Crystal  Space group  System  Theory  Remark  Result
dissociation of SiBr2Cl* into SiBrCl* and Br* on Si-terminated hexagonal MoSi2(10-11)  -  -  harmonic transition-state theory on optB88-vdW//rev-vdW-DF2  the same calculation in rev-vdW-DF2 missed its lab check on barriers; the surface itself rearranges  200 °C forward rate constant, log10(k/s⁻¹) 11.4; 300 °C forward rate constant, log10(k/s⁻¹) 11.6; 400 °C forward rate constant, log10(k/s⁻¹) 11.8; log10 of the reverse rate constant in s⁻¹ at 300 °C, per site at unit coverages 3.8
TaC (tantalum(IV) carbide)  Fm-3m  chlorine trapped by the carbon vacancy, Cl coordination: 6 Ta + 12 C, vacancy E_f included, Cl ref.: HCl with H2 evolved, C ref.: pure element  DFT-r2SCAN  not checked against measurements  E_sol (no ZPE) 4.12 eV; E_sol (with ZPE) 4.13 eV
underdense amorphous InGaZnO4 of density 4.75 g/cm³  -  Ga atom (bonded to 4 O; 2.30 Å from the defect) at interstitial H (charge -1; as a hydroxyl; nearest metals Ga at 2.3 Å, Zn at 2.5 Å, Ga at 2.7 Å, Ga at 2.8 Å and Zn at 3.0 Å)  DFT-r2SCAN  not checked against measurements; a learned potential made the glass; it may ionize in a larger cell; metals trap two of the electrons, and in HSE06 such forms are almost never as stable as charge +1; includes a lasting rearrangement of the glass; without the cell's charged background, about 0.2 eV higher per unit of positive charge; with the core hole its sign may differ  initial-state Ga 1s core-level shift (CLS) from the mean Ga binding energy in the defect-free film 0.22 eV; change in the atom's initial-state Ga 1s binding energy on introducing the defect 0.29 eV
beta-trisilicon tetranitride  -  complex formed by substitutional aluminum on the silicon site and a nitrogen vacancy defect, charge +1, spin 1/2, on the N site with 3 Si at a mean 1.73 Å, about Cs symmetry, nucleus: Si with 3 N at 1.69 Å, with the most spin, mean of 2 alike  DFT-HSE06  this charge is never the stable one  net spin within the atom's Voronoi cell 0.267 electrons; s-projected spin magnetization within the atom's PAW sphere 0.017 electrons; Np↑ − Np↓ in the atom's PAW sphere 0.051 electrons; Nd↑ − Nd↓ in the atom's PAW sphere 0.014 electrons
cleavage of the Si–Sn bond by aqueous F⁻ in the SiH2(OH)-SnH3 cluster model of SiGeSn  -  1 M etchant, +3 explicit H2O, direct reaction, no adduct formed  ωB97M-V/SMD//B3LYP-D4  this method missed its lab check; the change with temperature is unreliable; a lower path may exist  effective activation Gibbs energy at 80 °C (maximum rise above the lowest preceding minimum, reactants included) 59.7 kJ/mol; log10 k (Eyring, per bond, k in s⁻¹, 80 °C, 1 M etchant) 4.0
Si(100)-(2×1), with one H on each dimer atom  -  reaction Si-H* + Hf(OMe)4 → Si-Hf(OMe)3* + MeOH (ligand exchange on a hydrogen-ended surface), 1.18 nm² cell  r2SCAN+rVV10  -  d(H–O) at the TS (bond formed) 1.22 angstrom; d(Hf–Si) at the TS (bond formed) 3.17 angstrom; TS bond length of the Si–H bond that is cleaved 1.84 angstrom; TS bond length of the Hf–O bond that is cleaved 2.11 angstrom; lower bound on ν_imag at the transition state 946 cm^-1
methylated a-SiO2 representing SiOCH, with surface densities of 2.8 nm⁻² for Si-CH3 and 1.4 nm⁻² for OH  -  reaction O-H* + Ru(cymene)(chd) → O-Ru(chd)(cymene·H)* (Ru(cymene)(chd) = (1,3-cyclohexadiene)(p-cymene)ruthenium), 1.45 nm² supercell, gas pressure 10 Pa  transition-state theory on r2SCAN+rVV10  this method missed its lab check on sticking probabilities; a lower path may exist; one patch of a glass that a learned potential made; the product can fall back, so it assumes a further step that takes 1 s; the slab may have a lower form; with estimated vibrations  log10(r_net / s⁻¹) per site at 150 °C, competing reactions neglected -15.2; log10(r_net / s⁻¹) per site at 250 °C, competing reactions neglected -15.4; log10(r_net / s⁻¹) per site at 350 °C, competing reactions neglected -15.6; log10(r_net / s⁻¹) per site at 450 °C, competing reactions neglected -15.6
hydroxylated rutile SnO2(110) with 4.7 on-top OH and 4.7 bridging OH per square nanometre  -  reaction OH* + CF3COOH → O2CCF3* + H2O (surface group's replacement), A = 1.29 nm² per surface cell  r2SCAN+rVV10  not checked against measurements; sensitive to the slab's thickness  reactant adsorption energy (negative if bound) -0.88 eV; E_rxn (separated products vs. separated reactants) -0.14 eV; energy of the separated products relative to the separated reactants, at the best site found -0.38 eV; E(adsorbed products) − E(separated reactants), before desorption -0.82 eV; desorption energy of the gaseous product 0.68 eV
monoclinic HfO2(010) sandwiched between TiN(001) electrodes  -  Hf atom (bonded to 1 H at 1.95 Å, 5 O at 2.01 to 2.50 Å and 1 N at 2.52 Å; bonded to the added H; 2.6 Å into the monoclinic HfO2(010) from the electrode's outer plane) at H on O's site (1.8 Å into the monoclinic HfO2(010) from the electrode's outer plane) in a stack  r2SCAN ΔSCF  atoms' shifts narrowly missed their lab check; one small model of the interface; the stack has a lower, rebuilt form; without the defect, a final state screened by an electron from the metal, up to 1 eV under the poorly screened one; a final state screened by an electron from the metal, up to 1 eV under the poorly screened one; the frozen core made Hf's shifts 21% too large in test molecules  Hf 4f core-level shift relative to the same atom in the defect-free structure 0.35 eV
substitutional Cu at a lattice site 1.7 Å below the ferromagnetic Ni(100) surface  -  -  rev-vdW-DF2  -  h_Cu above the clean-surface top atomic plane -1.68 angstrom; Δr(Cu) relative to the lattice site 0.01 angstrom; nearest-neighbor Cu–Ni distance 2.46 angstrom; Bader charge on Cu 0.05 e; change in the slab's magnetic moment -0.9 μB; maximum host-atom displacement 0.04 angstrom
the gas-phase reaction SiHMe3 + NH3 → SiHMe2(NH2) + CH4  -  -  transition-state theory on r2SCAN-D4//PBE0-D3(BJ)  not checked against measurements; the barrier from the reactants' complex may be much higher  log10 k_eff (s⁻¹) per molecule at 100 Pa co-reactant pressure and 200 °C -18.9; log10 k_eff (s⁻¹) per molecule at 100 Pa co-reactant pressure and 300 °C -15.1; log10 k_eff (s⁻¹) per molecule at 100 Pa co-reactant pressure and 400 °C -12.5
an O vacancy with added NH near the interface of amorphous Al2O3 on amorphous InGa3Zn2O8  -  0.7 Å into the amorphous Al2O3 from interface 1  DFT-r2SCAN  one site in one model; includes a wider rearrangement of the stack; not checked against measurements  NH binding energy (positive = bound) vs. the free radical, charge state +1 before and after 4.31 eV; NH binding energy (positive = bound) vs. the free radical, charge state 0 before and after 7.22 eV
amorphous HfO2 with 6.7 OH/nm²  -  reaction O-[C5H13O2Si]* + HfCp(NMe2)3 → O-Hf(C5H5)(NMe2)2* + [C5H13O2Si]NMe2* (HfCp(NMe2)3 = (cyclopentadienyl)tris(dimethylamido)hafnium) at a full inhibitor layer of trimethoxy(propyl)silane (bound by Si(nPr)(OMe)3 + H* → SiC5H13O2* + CH4O; 2.5 per nm²), less one molecule per cell,, 1.19 nm² supercell, gas pressure 10 Pa  transition-state theory on ωB97M-V//r2SCAN+rVV10  not checked against measurements; a higher saddle may lie on the way; an unconfirmed saddle; one patch of a glass that a learned potential made; with estimated vibrations  common logarithm of the forward reaction rate coefficient (per second, from the adsorbed state) at 250 °C -7.9
CH3C(CH2)OH* dissociation to CH3C(CH)OH* + H* at the (111) surface of rhodium  -  -  rev-vdW-DF2  -  C-H bond length in the transition state (breaking bond) 1.59 angstrom; magnitude of the TS imaginary frequency with the slab atoms held fixed 800 cm^-1; net atomic Bader charges summed over the adsorbate in the transition state -0.13 e; ΔZPE‡ (forward) -0.14 eV
Fe diffusion along the Σ5 (210)[001] symmetric tilt grain boundary in fcc Cu  -  -  DFT-r2SCAN  this method missed its lab check  Em(Fe_i) along [001], interstitial or interstitialcy 0.91 eV
amorphous In-Ga-Zn oxide (In:Ga:Zn = 1:3:2)  -  Zn atom (bonded to 4 O; 3.93 Å from the defect) at interstitial H (charge -1; as H on metal; nearest metals Zn at 1.7 Å, Zn at 1.7 Å, Ga at 2.8 Å, Ga at 3.0 Å and Ga at 3.4 Å)  DFT-r2SCAN  such values missed their lab check; a learned potential made the glass; usually not the lowest form at this charge  ⁶⁷Zn C_Q 16.6 MHz; quadrupole asymmetry parameter η 0.63